YSc2InN4 (P2/m) by GGA-PBEsol => K0 190 GPa
Mg2Cd2S3Se (Pmmm) by GGA-PBEsol => K0 79 GPa
Cd2HgSe2Te (Cm) by GGA-PBEsol => K0 48 GPa
LaRuNiGa2 (P4/nmm) by GGA-PBEsol => K0 111 GPa